Calculations on an O atom (of a hydroxyl; neighbours Ga at 1.89 Å (which has 4 O), Zn at 2.17 Å (5 O), In at 2.19 Å (5 O); H at 1.012 Å; 1.01 Å from the defect) at interstitial H (charge +1; as a hydroxyl; nearest metals Ga at 2.5 Å, In at 2.6 Å, In at 2.6 Å, Zn at 2.8 Å and In at 2.9 Å) in amorphous In-Ga-Zn-O (In:Ga:Zn = 2:1:1) with LAK with a full core hole on r2SCAN geometries (remark: such values missed their lab check; a learned potential made the glass) yield an O K-edge absorption onset shift relative to the same atom without the defect of 2.20 eV and a shift of the intensity-weighted mean energy of the O K-edge absorption vs. the same atom with the defect absent of 1.32 eV. Calculations on an In atom (bonded to 6 O; 3.85 Å from the defect) at an O vacancy holding one H (charge -1; as H on metal; the missing O was bonded to 1 In and 3 Zn; nearest metals Zn at 1.9 Å, Zn at 2.1 Å, Zn at 2.1 Å, In at 2.2 Å and Zn at 3.1 Å) in amorphous ternary oxide containing indium and zinc in a mole ratio of 1 to 3 with LAK on r2SCAN geometries (remark: such values missed their lab check, which had only other elements; a learned potential made the glass; it may ionize in a larger cell; metals trap two of the electrons, and in HSE06 such forms are almost never as stable as charge +1) yield a ¹¹⁵In NMR quadrupolar coupling parameter C_Q of -211 MHz. Calculations on an O atom (bonded to 3 Ga; 3.69 Å from the defect) at an O vacancy holding one H (charge +1; as H on metal; the missing O was bonded to 2 Ga and 1 Zn; nearest metals Ga at 1.7 Å, Ga at 2.2 Å, Zn at 2.7 Å, Ga at 2.9 Å and Ga at 3.5 Å) in amorphous In-Ga-Zn-O (In:Ga:Zn = 1:4:1) with r²SCAN (remark: not checked against measurements; a learned potential made the glass; without the cell's charged background, about 0.2 eV higher per unit of positive charge; with the core hole its sign may differ) yield an initial-state O 1s core-level binding energy shift relative to the O average in the defect-free film of 0.67 eV and a defect-induced initial-state shift in the O 1s binding energy of the same atom of -0.04 eV. With r2SCAN+rVV10, we obtain for the reaction Si-O + HCl → Si-Cl + H-O of one molecule with one Si-O bond in densified a-SiO2 (at a typical Si–O–Si linkage of 137°, breaking bond 1.62 Å, target Si bonded to 4 O, leaving O to 2 Si) (remark: this method missed its lab check on reaction energies; the glass is a bond-switching model) a reaction energy ΔE referenced to the isolated molecule and the bare glass, negative if favorable of 1.91 eV. Calculations on the decomposition of Al(C2H5)3* to Al(C2H5)2* + C2H5* on Al-terminated Al3Ta(110) with an overlayer of 17.2 Al atoms nm⁻² (slab cell with a surface area of 1.4 nm²) with harmonic transition-state theory on RPBE//rev-vdW-DF2 (remark: the surface itself rearranges; may be too fast, as any rise to the separated fragments isn't counted) yield a common logarithm of the reaction probability per molecule striking the surface from the gas at 300 °C of -9.6. Calculations on germanium on the silicon sublattice at the C-core 90° Shockley partial dislocation in cubic carborundum (space group F-43m) (Burgers vector 1/6⟨112⟩, line along ⟨110⟩, glide plane (111), core structure: glide set, with the double-period reconstruction, one defect per 12.3 Å of line) with dielectric-dependent r2SCAN hybrid on r2SCAN geometries (remark: the same calculation in r2SCAN missed its lab check in Si) yield an E_b to the dislocation (q = 0, E_b > 0 attractive) of 0.29 eV. With PBEsol ΔSCF on r2SCAN+rVV10 geometries, we obtain for an F atom (bonded to C; F-C 1.33 Å; one of 3 alike) of intact adsorbed hexafluoroacetylacetone (enol) on clean (010) surface of β-Ga2O3 (surface concentration Γ = 0.73 nm⁻²) (remark: not checked against measurements; the surface is metastable, as it has a lower form; at best metastable, as a reacted form is lower; a bond of the surface opens) a core-level F 1s binding-energy shift (relative to F bonded to C in gaseous Hhfac, F-C 1.35 Å) of -0.65 eV. Calculations on an ordered monolayer of the phosphonic acid C6H2F5O3P (R-PO(OH)2 → RPO3H* + H*, R = pentafluorophenyl, H* on a surface anion) on clean rutile SnO2 (110) surface (coverage 1.86 molecules nm⁻², 2 per surface cell) with rev-vdW-DF2 (remark: this kind of calculation missed its lab check; sensitive to the slab's thickness; such changes were mostly too negative; protons moved, so the layer isn't quite the equation's product) yield a vacuum level shift ΔE_vac on coating, excluding band bending of -0.04 eV. Calculations on the reaction Al-O + H2 → Al-H + H-O of one molecule with one Al-O bond in HfAl2O5 glass (for one 1.8 Å Al–O bond chosen for its low-energy transition state, attacked Al coordinated by 4 O, leaving O by 3 Al, Al–O–Al angles 120° and 131° to that bond) with r2SCAN+rVV10 (remark: not checked against measurements; a learned potential made the glass; other bonds change too; the search is unsure in glasses with a metal; includes a lasting rearrangement of the glass) yield an initial-state energy (molecule next to the bond) referenced to the free gas and the bare glass of 0.52 eV. Calculations on a C atom (bonded to 3 H and N; one of 8 alike) of intact adsorbed Sn(NMe2)4 on (-111)-oriented monoclinic HfO2 after surface hydroxylation (2.3 × 10¹⁴ terminal and 2.3 × 10¹⁴ bridging OH groups/cm²) (surface concentration Γ = 0.76 nm⁻²) with HSE06 ΔSCF on r2SCAN+rVV10 geometries (remark: its lab check passed, but had no case like this; at best metastable, as a reacted form is lower) yield a C 1s binding energy (referenced to the vacuum level of the adsorbate-free surface, calibrated to one measured line) of 290.44 eV. With GGA-PBEsol, we obtain for the band of the Si-N stretch of NH2 bonded to Hf and Si (mixed with the motion of the slab's own bonds; 5 modes per cell) at the reacting site before the step N-HfCl3* + NH3 → N-HfCl2(NH2)* + HCl (earlier: HfCl4 binds at N-H and loses Cl as HCl) on NH2/NH-terminated β-Si3N4(0001) (6.0 NH2 nm⁻², 6.0 NH nm⁻²) (1.5 nm² per periodic cell) (remark: such values missed their lab check in r2SCAN+rVV10) an intensity-weighted band center in the harmonic approximation of 784 cm^-1. Calculations on B on Ga's site next to Ca on Ga's site in wurtzite GaN (space group P63mc) (net spin 1 μB at charge 0 and 0 μB at charge -1) with HISS (remark: such values missed their lab check) yield a Franck–Condon energy E_FC in final charge state 0, from the ground-state geometry of initial charge state -1 of 0.82 eV, a Huang–Rhys factor in charge state 0, starting from the geometry of charge state -1 of 21, an effective harmonic phonon energy of the q = 0 potential energy curve in the 0/-1 configuration coordinate diagram of 34 meV, a Franck–Condon energy E_FC in final charge state -1, from the ground-state geometry of initial charge state 0 of 0.83 eV, a Huang–Rhys factor in charge state -1, starting from the geometry of charge state 0 of 21 and an effective harmonic phonon energy of the q = -1 potential energy curve in the 0/-1 configuration coordinate diagram of 35 meV. Calculations on (111) cleavage with Sn replacing Ge atoms at the fracture plane in cubic germanium (space group Fd-3m) (Γ_Sn = 1.79 nm⁻² (1 per 4 primitive 2D cells), cell charge q = 0, cleaved between atomic planes spaced by 2.46 Å) with r²SCAN (remark: on a k-mesh that may miss the band edges) yield a calculated bandgap after rigid cleavage with the two halves far apart of 0.00 eV. Calculations on an In atom (with a share of the trapped electrons; neighbours O at 2.09, 2.11, 2.17, 2.29 and 2.49 Å; nearest metal In at 2.72 Å; 2.26 Å from the defect) at an O vacancy holding one H (charge -1; as H on metal; the missing O was bonded to 2 In and 2 Zn; nearest metals In at 1.4 Å, In at 2.3 Å, Zn at 2.4 Å, Zn at 3.1 Å and Zn at 3.1 Å) in amorphous In-Ga-Zn-O (In:Ga:Zn = 2:1:3) with r²SCAN (remark: a learned potential made the glass; it may ionize in a larger cell; metals trap two of the electrons, and in HSE06 such forms are almost never as stable as charge +1) yield an increase in s-electron count within the atomic sphere relative to the same atom without the defect of 0.08. With PBE0-D3(BJ)/SMD//B3LYP-D4 with no outer waters and a literature proton hydration energy, we obtain for the equilibrium between [Cd(C3H3O4)(H2O)5]⁺ + H2O and [Cd(C3H2O4)(H2O)6] + H⁺ in water (ligand, in any protonation state: malonate) (remark: the same calculation in ωB97M-V/SMD missed its lab check; the method's mean absolute error on like measurements is 4.1 log units) a −log₁₀ K_a (T = 25 °C) of 9.7. Calculations on a surface O atom (bonded to H and Zr; accepting an H bond from O; 0.4 Å above the adsorbate-free surface's top heavy atom) beside intact adsorbed EtCOOH on surface-hydroxylated m-ZrO2(-111) (4.5 OH_br/nm²) (surface concentration Γ = 0.75 nm⁻²) with r2SCAN on r2SCAN+rVV10 geometries (remark: at best metastable, as a reacted form is lower; a bond of the surface opens) yield an initial-state Bader charge of O (no core hole) of -1.29 e and an atoms-in-molecules (AIM) charge on O with the core vacancy present and its charge counted of -0.80 e.